Simulation summary

At the SevenNet-l3i5 (machine-learned potential) level, Mn4Te3Se (Pm-3m) (remark: not the ground state; without LO-TO splitting) shows a top optical phonon of 179 cm⁻¹.
At the DFT (PBEsol) level, a sheet of GaS (biaxial strain ε$_{∥}$ = +3.6%) shows a lowest optical phonon at the zone centre (negative if imaginary) of 70.02 cm⁻¹.